Computed values

Crystal; Space group; Case; Functional; Remark; Result
ZrGe; No. 63; -; SCAN; -; "D(E) averaged from about 0.2 eV below to about 0.2 eV above EF 0.310 states/eV per atom; average vF 4.316 10⁵ m/s; relative total energy (Fm-3m phase taken as zero) -61.63 meV per atom"
In₂RbCsI₆; No. 8; -; r2SCAN; -; lowest ω_opt(Γ) (< 0 if imaginary) 15.35 cm-1
CrRu2Si; R-3m; -; HSE06; -; maximum local spin moment 2.515 Bohr magnetons
YLaCN₂O₂; No. 156; -; SevenNet-l3i5 (machine-learned potential); -; volume 15.5 Å³ per atom
SnTiZrS₆; No. 156; ε = +2% along [11-20], all other strain components zero; rVV10; without LO-TO splitting; highest Γ-point phonon frequency 341 cm-1
Co2Si3; P-3m1; -; OFR2; -; volume 11.6 Å³ per atom
ordered ZnS₀.₅Te₀.₅; No. 156; [0001] axis strained uniaxially by -1.5%; PET-OMat-S (machine-learned potential); -; volume 24.6 Å³ per atom
SiSe₂; No. 72; -; r²SCAN+D3(BJ); doubtful: it relaxed to a cell whose proportions differ from the given one's by over 8%; lowest ω_opt(Γ) (< 0 if imaginary) 51.75 cm-1
B2NAs; Pmn21; -; PBEsol; -; heat of formation -0.02 eV/atom
W₃Nb; No. 123; -; LDA; -; "D(E) averaged from about 0.2 eV below to about 0.2 eV above EF 0.379 states/eV per atom; average vF 8.269 10⁵ m/s; Hill shear modulus 133.2 GPa; modulus of elasticity (Hill average) 348.1 GPa; second-order elastic constant C11 470.6 GPa; second-order elastic constant C12 234.3 GPa"
B₇NP₆; No. 119; -; r2SCAN; -; volume 10.8 Å³ per atom
Sc₃GeSe₂; No. 71; [100] axis strained uniaxially by +3%; HSE06; -; volume 20.8 Å³ per atom
AlIn₃P₃As; No. 25; -; HSE06; -; theoretical E_gap 1.57 eV
Ga₄P₂AsSb; No. 156; -; PET-OMat-S (machine-learned potential); -; "lowest ω_opt(Γ) (< 0 if imaginary) 38.45 cm-1; average lattice thermal conductivity at 300 K 14.22 W m-1 K-1; lattice thermal conductivity κ⊥ (normal to c) at 300 K 16.42 W m-1 K-1; lattice thermal conductivity parallel to c (300 K) 9.812 W m-1 K-1; orientation-averaged phonon thermal conductivity at 300 K for isotopically pure material 14.49 W m-1 K-1"
ZnPtRhMn; No. 216; -; PET-OMat-S (machine-learned potential); -; lowest ω_opt(Γ) (< 0 if imaginary) 143.6 cm-1
TaW2VP4; C2; -; r2SCAN; -; volume 14.5 Å³ per atom